DFT results

## Ag2HgI4 [I-4], +1.2% biaxial strain in the (001) plane
PET-OMat-S (machine-learned potential) results
ΔE vs. the undeformed cell: 0.529 meV per atom
⟨σ_∥⟩ (tension positive): 0.167 GPa

## rhombohedral ordered InP0.2Sb0.8 [R3m, no. 160], +6.75% [0001]/[1-100] shear strain
PET-OMat-S (machine-learned potential) results
ΔE vs. the undeformed cell: 7.650 meV per atom
σ_shear: 1.090 GPa

## tetragonal TaWC2 [P4/mmm, no. 123], +1.5% (001) biaxial strain
PBEsol results
remark: doubtful
ΔE vs. the undeformed cell: 13.24 meV per atom

## ScRuGe [P-62m], -1.2% biaxial strain in the (0001) plane
r²SCAN results
remark: doubtful
ΔE vs. the undeformed cell: 3.917 meV per atom

## fluorite-type NiSi2, uniaxial ε_[001] = +3%, ε_⊥ = 0
PET-MAD-S 1.6 (machine-learned potential) results
ΔE vs. the undeformed cell: 8.560 meV per atom
uniaxial stress (+ tensile, − compressive): 6.497 GPa

## monoclinic ordered Hf0.25Ti0.75O2 [Cm, no. 8], +3.6% [001]/[010] shear strain
GFN1-xTB (tight binding) results
ΔE vs. the undeformed cell: 1.869 meV per atom
σ_shear: 1.633 GPa

## Pb2AlNbO6 [Pmm2], +1.5% biaxial strain in the (001) plane
LDA results
remark: doubtful
ΔE vs. the undeformed cell: 5.245 meV per atom

## orthorhombic SiO2 [Ima2, no. 46], -1% (001) biaxial strain
non-SCC DFTB (tight binding) results
ΔE vs. the undeformed cell: 1.394 meV per atom
⟨σ_∥⟩ (tension positive): -1.334 GPa